First-principles data

[r²SCAN] orthorhombic Sc3PtSi3 (space group Pnma), dilute limit of Mo doping (remark: it replaces Sc): ΔH_sol at saturation = 0.68 eV, change in volume on solute incorporation = -9.9 Å³ per solute atom
[r²SCAN] Co2Si (space group Pnma), dilute Pd solute (remark: it replaces Co): ΔH_sol at saturation = 0.69 eV, change in volume on solute incorporation = 6.0 Å³ per solute atom
[r²SCAN] TiVN2 (space group P4/mmm), dilute Pd solute (remark: it replaces V): ΔH_sol at saturation = 3.41 eV, change in volume on solute incorporation = 3.7 Å³ per solute atom, impurity moment μ_imp = 0.2 μ_B
[r²SCAN] cubic Co7NiSi16 (space group Fm-3m), dilute limit of Ga doping (remark: it replaces Si): ΔH_sol at saturation = 0.48 eV, change in volume on solute incorporation = 3.3 Å³ per solute atom
[r²SCAN] Cr2N (space group P-31m), dilute O solute on N's site: ΔH_sol at saturation = 1.27 eV, change in volume on solute incorporation = 3.4 Å³ per solute atom
[r²SCAN] L12 TiAl3 (space group Pm-3m), dilute In solute (remark: it replaces Al): ΔH_sol at saturation = 0.63 eV, change in volume on solute incorporation = 7.1 Å³ per solute atom
[r²SCAN] V2IrB2 (space group Pnnm), dilute Cu solute (remark: it replaces Ir): ΔH_sol at saturation = 0.62 eV, change in volume on solute incorporation = -2.7 Å³ per solute atom
[r²SCAN] rutile iridium oxide, dilute scandium-for-iridium substitution: ΔH_sol at saturation = 0.65 eV, change in volume on solute incorporation = 3.5 Å³ per solute atom